DFT results

Al2 Cu2 S1 Te3 (C2) by HSE06 hybrid DFT → calculated bandgap 2.1 eV